Calculated properties

RbSc(SeO3)2 [P63mc]
functional: r2SCAN
net magnetic moment: 0.00 μB per atom

CsCu4Se3 [P4/mmm]
functional: r2SCAN+rVV10, from the optical spectrum
plasma energy of the free electrons: 2.17 eV

Rb5Na7Lu4F24 [P1]
functional: r2SCAN, of the electrons alone, at long wavelengths
refractive index: 1.421
birefringence: 0.003

malayaite (CaSnSiO5)
functional: r2SCAN
calculated least direct gap: 4.33 eV

Sc2W2AlC2N [R-3m]
functional: r2SCAN
density: 8.78 g/cm³
energy above competing phases: 17 meV/atom
cohesive energy: 6.77 eV/atom
states at Fermi level: 0.30 per eV per atom

YThSe2 [R-3m]
functional: PBEsol
volume: 24.1 Å³ per atom

Li4ZnWN4 [Pmmn]
functional: r2SCAN
density: 5.11 g/cm³
energy above competing phases: 11 meV/atom
cohesive energy: 4.26 eV/atom

LiMgPd2Sb2 [P-4m2]
functional: r2SCAN
formation energy: -0.61 eV per atom

Cs2SnICl3 [Aem2]
functional: r2SCAN+rVV10
volume: 39.4 Å³ per atom

MoO3 [I4mm]
functional: r2SCAN+D4, averaged at 300 K
mean hole mass: 1.56 mₑ

Bi2WSiO8 [I-4]
functional: r2SCAN
density: 8.33 g/cm³
energy above competing phases: 84 meV/atom
cohesive energy: 5.38 eV/atom

BeICl [Pna2_1]
functional: r2SCAN+rVV10
calculated band gap: 5.12 eV

Ca2TiO4 [Pnma]
functional: DD-r2SCANH
excess of the least direct gap over the band gap by DD-r2SCANH: 0.17 eV

CsB3O5 [P4_12_12]
functional: r2SCAN
formation energy: -2.56 eV per atom

LiGaSi2O6 [C2]
functional: r2SCAN
net magnetic moment: 0.00 μB per atom

Ba(SeH)2 [P2_12_12_1]
functional: r2SCAN+rVV10
net magnetic moment: 0.00 μB per atom

Lu2Y3In3 [P63/mcm]
functional: r2SCAN
volume: 28.2 Å³ per atom

KGaS2 [R-3m]
functional: r2SCAN
volume: 21.2 Å³ per atom

WB2O6 [Cm], gap: HSE06, wavelength: 589, thickness: 500
functional: r2SCAN
calculated Kane energy of the transition across the least direct gap: 0.07 eV

cubic perovskite CsMgF3
functional: r2SCAN
electronic permittivity by r2SCAN: 2.36

SrCaNi2P2 [P-6m2]
functional: r2SCAN
resistivity at 300 K: 17.8 μΩ cm

LiBaF3 [Pm-3m]
functional: r2SCAN
net magnetic moment: 0.00 μB per atom

LiNb2O4 [Pmma]
functional: r2SCAN
remark: the magnetic order is undecided
largest atomic moment: 0.14 μB
magnetisation: 0.00 T
size of the spin polarisation at Fermi level: 0.0 %
lead of parallel spins over the best other order: 0.0 meV per magnetic atom

KrCl2 [Ibam]
functional: r2SCAN+D3
highest vibration at Γ, without the longitudinal shift: 492 cm⁻¹

ScRuP [P-62m]
functional: r2SCAN+rVV10
net magnetic moment: 0.00 μB per atom

Li4MoO5 [Cc]
functional: r2SCAN+rVV10
formation energy: -2.31 eV per atom

KHgSnF6 [P1]
functional: a learned potential, on a structure that the potential relaxed and DFT didn't
volume by a learned potential, on a structure that it relaxed and DFT didn't: 17.78 Å³ per atom
formation energy by a learned potential, on a structure that it relaxed and DFT didn't: -2.459 eV per atom
energy above rivals by a learned potential, on a structure that it relaxed and DFT didn't: 60 meV per atom

LuYS3 [Cmcm]
functional: r2SCAN
density: 5.44 g/cm³
energy above competing phases: 12 meV/atom
cohesive energy: 5.82 eV/atom

MgCuSn [P4/nmm]
functional: r2SCAN, from the optical spectrum
plasma energy of the free electrons: 6.15 eV

Li3PS4 [R3m]
functional: r2SCAN, of the electrons alone, at long wavelengths
refractive index: 2.106
birefringence: 0.001

KScS2 [R-3m]
functional: r2SCAN+rVV10
density: 2.71 g/cm³
energy above competing phases: -102 meV/atom
cohesive energy: 4.88 eV/atom

RaAg2Tl [Pmma]
functional: anisotropic Eliashberg theory in PBEsol
superconducting temperature by anisotropic Eliashberg theory: 0.5 K